## Ag1 Sc1, thin (110)-oriented layer, about 12 Å thick, with Cd for the outermost Sc
GGA-PBE results
⟨d_NN⟩: 2.917 Å
vertical height h between the lowest and highest atoms: 9.732 Å
nearest-neighbour separation between a substitutional atom and the host film: 2.969 Å

## Ba2HF3 (R3m), (11-20) surface, 4.4 Å film
GGA-PBEsol results
slab thickness between the outermost nuclei: 2.246 Å
minimum interatomic distance: 2.503 Å